crystal	system	method	remark	result
a-Si3N4 surface at coverages of 4.3 nm⁻² for NH2 and 4.3 nm⁻² for NH	surface N atom (bonded to 3 Si; 3.7 Å below the adsorbate-free surface's top heavy atom) beside intact adsorbed ZrCp(NMe2)3, adsorption density 0.86 nm⁻²	PBEsol ΔSCF on r2SCAN+rVV10 geometries	its lab check passed, but had no case like this; one small patch, and a learned potential made the glass; the surface is metastable, as it has a lower form; partly dissociated, with a bond stretched by over 18%; a bond of the surface opens	N 1s core ionization energy (relative to the vacuum level of the surface with no adsorbate, calibrated using one experimental peak) 401.35 eV; ΔEB(N 1s) relative to the substrate line 0.18 eV
am-SiO2 with a surface OH concentration of 4.1 per nm²	N atom (in NH2; bonded to 2 H, and to O of the surface; accepting an H bond from O) of reacted NH (turned into NH2 (with H from the slab, on O)), adsorption density 0.69 nm⁻²	PBEsol ΔSCF on r2SCAN+rVV10 geometries	its lab check passed, but had no case like this; one small patch, and a learned potential made the glass; the surface is metastable, as it has a lower form; other products may be lower	N 1s core ionization energy (relative to the vacuum level of the surface with no adsorbate, calibrated using one experimental peak) 407.01 eV
Ru(0001), with a quarter layer of O in hcp hollows (2×2)	N atom (bonded to 2 C and Si) of intact adsorbed SiMe3(NEt2), coverage 0.99 per nm²	PBEsol ΔSCF on r2SCAN+rVV10 geometries	its lab check passed, but had no case like this; the hole is probably overscreened in this small cell	N 1s XPS peak position on a Fermi-referenced binding-energy scale calibrated with one measured line 398.13 eV